DFT results

According to r²SCAN+rVV10, tetrakis(tert-butoxo)hafnium adsorbed on a full inhibitor layer of butanal (bound by butanal → C4H7O* + ½ H2; 4.0 per nm²), less one molecule per cell, on bare W(110) surface (cell footprint 1.48 nm²) has a minimum H(molecule)–W(surface) distance of 2.75 angstrom, a Hf height of the precursor above the pristine layer's top heavy atom of 2.5 angstrom and a net Bader charge of the adsorbed molecule of 0.01 e.